Computed values

orthorhombic SrPd$_{5}$Sb$_{2}$ [Immm, no. 71] was studied in DFT-r2SCAN, where its volume-specific absorption cross-section σ$_{abs}$/V of a small sphere in H₂O (400–700 nm) equals 25 μm²/μm³ and its volume-specific absorption cross-section σ$_{abs}$/V of a small sphere in H₂O (700–1350 nm) equals 7.1 μm²/μm³.
Within DFT-HSE06, La3Ag3Bi4 [I-43d] is found to have a theoretical E$_{g}$ of 0.76 eV.